Simulation summary

Sn₄S₇O (R3m, no. 160) by mTASK (remark: doubtful) → harmonic average of the effective mass of holes over crystal directions 1.151 m0
W2Mo3S9Se (Cm) by r2SCAN meta-GGA → harmonic average of the effective mass of holes over crystal directions 0.717 m0
FrCsKNbO₄ (I-4, no. 82) by HSE06 hybrid DFT (remark: doubtful) → harmonic average of the effective mass of holes over crystal directions 2.941 m0
BeZn4S5 (R3m) by r2SCAN meta-GGA → harmonic average of the effective mass of holes over crystal directions 0.457 m0
Ag₂CdP₂S₆ (C2/c, no. 15), free-standing 2D crystal, 2 layers thick by HSE06+D3 (remark: doubtful) → harmonic average of the effective mass of holes over crystal directions 0.552 m0
Cd3PbTa4O14 (R-3m) by r2SCAN meta-GGA → harmonic average of the effective mass of holes over crystal directions 1.728 m0, Pb₂Ta₂O₇–Cd₂Ta₂O₇ mixing energy (Fd-3m endmembers as reference) -20.30 meV per atom
NiC₂N₂SeS (Cm, no. 8) by BEEF-vdW (remark: doubtful) → harmonic average of the effective mass of holes over crystal directions 0.874 m0
ScSb₅Se₆Te₃ (Cm, no. 8) by DFT-LDA → harmonic average of the effective mass of holes over crystal directions 0.272 m0
TiSn₄S₈Se₂ (C2/m, no. 12) by r2SCAN+D3(BJ) → harmonic average of the effective mass of holes over crystal directions 0.443 m0
ordered InCl₀.₆I₀.₄ (C2/m, no. 12) by DFT (PBEsol) (remark: doubtful: it relaxed to a cell whose proportions differ from the given one's by over 8%) → harmonic average of the effective mass of holes over crystal directions 0.284 m0, Hill-averaged shear modulus GH 3.67 GPa, Young's modulus (Voigt–Reuss–Hill average) 10.11 GPa, ν (Hill average) 0.377, polycrystalline P-wave velocity 1.994 km/s
Zr₄Pd₄SnGeSi₂ (Pm, no. 6) by r2SCAN meta-GGA → harmonic average of the effective mass of holes over crystal directions 0.519 m0
Sn₂PtS₅Se (Cm, no. 8) by DFT (PBEsol) → harmonic average of the effective mass of holes over crystal directions 0.636 m0
MgBeCd₄Zn₂Te₈ (Cm, no. 8) by HSE06 hybrid DFT → harmonic average of the effective mass of holes over crystal directions 0.310 m0, MgCd₂ZnTe₄–BeCd₂ZnTe₄ mixing energy (P3m1 endmembers as reference) -4.087 meV per atom
CaMgAgInSe₄ (I-4, no. 82) by r2SCAN meta-GGA → harmonic average of the effective mass of holes over crystal directions 0.743 m0, Hill-averaged shear modulus GH 9.72 GPa, Young's modulus (Voigt–Reuss–Hill average) 27.17 GPa, Mg₂AgInSe₄–Ca₂AgInSe₄ mixing energy (I-42m endmembers as reference) -1.805 meV per atom, ν (Hill average) 0.398, polycrystalline P-wave velocity 3.665 km/s
potassium sodium lithium phosphide (K₄NaLiP₂) (C2/m, no. 12) by DFT (PBEsol) → harmonic average of the effective mass of holes over crystal directions 1.001 m0
Hf2SSe3 (Pmn21), sheet, 1 layer by GLLB-SC → harmonic average of the effective mass of holes over crystal directions 0.227 m0